Simulation summary

compound & space group & case & measured & method & remark & result \\
\hline
AgZrGe$_2$ & No. 129 & - & - & DFT-PBEsol & doubtful & electronic DOS in a window of about ±0.2 eV centered on the Fermi energy 0.442 states/eV per atom \\
Bi$_2$Pb$_2$S$_5$ & No. 156 & P3m1 order with 36% unlike pairs & - & DFT (LDA) & doubtful: the gap is so narrow that the bands may be crossed or inverted & calculated E$_{gap}$ 0.1 eV \\
InFe$_7$N$_2$ & No. 225 & - & - & DFT-PBEsol & - & formation energy per atom -0.1 eV/atom \\
Ca$_2$SeF$_2$ & No. 164 & - & - & DFT (LDA) & doubtful & directional harmonic mean hole mass ⟨1/m$_h$*⟩⁻¹ 0.815 mₑ \\
Sr2Fe2BiPN & Cm & - & - & DFT-PBEsol & - & formation energy per atom -0.6 eV/atom \\
GaPdY & No. 189 & -2.4% biaxial strain in the (0001) plane & - & DFT-PBEsol & doubtful & electronic DOS in a window of about ±0.2 eV centered on the Fermi energy 0.684 states/eV per atom \\
La$_4$GePTe$_2$ & No. 65 & - & - & DFT-r2SCAN & - & cell volume per atom 32 Å³/atom \\
Cr$_3$C$_2$ & No. 63 & - & Cr3C2 (Pnma): band gap = 0 eV (metallic, no gap) & HLE17 & - & calculated E$_{gap}$ 0.0 eV \\
GaPt$_6$Sc & No. 123 & - & - & DFT-r2SCAN & - & electronic DOS in a window of about ±0.2 eV centered on the Fermi energy 0.626 states/eV per atom; G$_H$ 82.01 GPa; Young's modulus E in the Hill approximation 219.8 GPa; elastic constant C$_{11}$ 307.9 GPa; elastic constant C$_{12}$ 188.1 GPa; elastic constant C$_{13}$ 189.1 GPa \\
MnMgSi & No. 129 & +1.2% uniaxial strain along [001] & - & MVS & - & electronic DOS in a window of about ±0.2 eV centered on the Fermi energy 0.553 states/eV per atom; spin polarisation near the Fermi level -0.52 %; maximum local spin moment 2.857 Bohr magnetons \\
BiGa & No. 87 & at 4 GPa & - & v2-sregTM & - & electronic DOS in a window of about ±0.2 eV centered on the Fermi energy 0.461 states/eV per atom \\
PtPd$_4$Co$_2$Mn & No. 42 & - & - & PBEsol+DMFT & - & largest persistent d-electron local moment in the paramagnet 4.091 Bohr magnetons; max. d-shell μ$_{inst}$ 4.173 Bohr magnetons \\
Au6CdSb & Pmm2 & - & - & DFT-r2SCAN & - & electronic DOS in a window of about ±0.2 eV centered on the Fermi energy 0.242 states/eV per atom \\
Ag$_5$Eu$_4$Sr & No. 123 & - & - & DFT-r2SCAN & doubtful & electronic DOS in a window of about ±0.2 eV centered on the Fermi energy 0.945 states/eV per atom \\
BiSr$_2$TlO$_5$ & No. 71 & - & - & LAK & - & cell volume per atom 18 Å³/atom \\
C$_4$H$_3$BrN$_2$ & No. 14 & at 1 GPa & - & r2SCAN+D3(BJ) & - & lowest zone-centre optic mode frequency (negative when imaginary) 27.68 cm⁻¹ \\